First-principles data

[LAK] Zn4AgLiAu6 [I4/mmm] (remark: doubtful: it includes the strain energy of another functional's geometry): alloy formation enthalpy from the P4/mmm parent compounds Au3AgZn2 and Au3LiZn2 = 5.939 meV per atom